DFT results

1. CrPd2O6 in C2/m, monoclinic, ferromagnetic: HSE06 hybrid DFT (remark: doubtful: the run may have ended in a false, metastable or unconverged electronic or spin state) theoretical VBM–CBM gap 0.0 eV